Calculations on Pd2LaP [Cmcm, no. 63] with HSE06 yield a calculated energy band gap of 0.00 eV.

Calculations on UNaBr5 [C2/c, no. 15] with r2SCAN+U yield an electron DOS effective mass of 15 mₑ, a conduction band effective density of states N_c at 300 K of 1.4e+21 cm^-3, a separation between the lowest conduction band and the next one of the same spin of 0.24 eV, a valence band DOS mass of 16 mₑ, a hole effective density of states (Nv) at 300 K of 1.6e+21 cm^-3 and a valence-band separation E_v1 − E_v2 within the VBM spin channel of 0.02 eV.

Calculations on Zr2ZnB2 [Cmmm] with r²SCAN yield an absorption cross section per unit volume of a small sphere in water from 400 to 700 nm of 12 μm²/μm³ and an absorption cross section per unit volume of a small sphere in water from 700 to 1350 nm of 5.5 μm²/μm³.

With r²SCAN, we obtain for Mg3HfZr3 [P63/m] a Hf 5d partial density of states at the Fermi level per eV per Hf atom of 1.06 and a Zr 4d partial density of states at the Fermi level per eV per Zr atom of 0.96.